{"compound": "CdI2-type HfSe2", "system": "two-dimensional structure, N = 4 layers", "method": "LDA", "ionization potential [eV]": 5.62}
{"compound": "SiC", "system": "two-dimensional structure", "method": "revTPSS", "ionization potential [eV]": 5.05}
{"compound": "Cd2HgS2Se", "space_group": "P3m1, #156", "system": "(11-20) slab, 4.2 Å thick", "method": "HSEsol", "ionization potential [eV]": 6.32}
{"compound": "NbYO4", "space_group": "P2_1, #4", "system": "(100) slab, 15.3 Å thick", "method": "vdW-DF-C09", "ionization potential [eV]": 6.71}